With DFT-r2SCAN, we obtain for RhAl (rhodium aluminide) [R-3m] a calculated band gap of 0.00 eV. Calculations on ordered YSc0.5In0.5N2 [P4/mmm] ((001) biaxial strain, ε = -0.5%) with DFT (LDA) yield a calculated band gap of 0.00 eV.